According to DD-r2SCANH, NaBeP in P63/mmc has a theoretical band-gap energy of 2.55 eV.